DFT results

* Ru (0001), bare, (tert-butylimido)tris(dimethylamido)tantalum adsorbed on a full inhibitor layer of (dimethylamino)trimethylsilane (bound by SiMe3(NMe2) → SiC5H14N* + ½ H2; 1.9 per nm²), less one molecule per cell,, 1.57 nm² supercell: transition-state theory on rev-vdW-DF2//r2SCAN+rVV10 (remark: not checked against measurements; with estimated vibrations) Arrhenius activation energy of molecular desorption at 250 °C 1.83 eV, log10 of the first-order rate constant for molecular desorption in s⁻¹ at 150 °C 1.8, log10 of the first-order rate constant for molecular desorption in s⁻¹ at 250 °C 6.0, log10 of the first-order rate constant for molecular desorption in s⁻¹ at 350 °C 8.8
* clean Si(100)-p(2×2) with buckled dimers, surface Si atom (bonded to 3 Si, and to C of the adsorbate; 0.3 Å below the adsorbate-free surface's top heavy atom) beside intact adsorbed RuCp2, at a coverage of 0.85/nm²: r2SCAN ΔSCF on r2SCAN+rVV10 geometries (remark: its lab check passed, but had no case like this; partly dissociated, with a bond stretched by over 18%) silicon 2p3/2 ionisation energy referred to the adsorbate-free surface's vacuum level after calibration against a single measured line 104.07 eV, Si 2p3/2 binding energy shift relative to the substrate peak -0.17 eV, Si 2p3/2 BE shift from the substrate line (initial-state part only) -0.34 eV, relaxation contribution to the Si 2p3/2 chemical shift with respect to the substrate peak 0.17 eV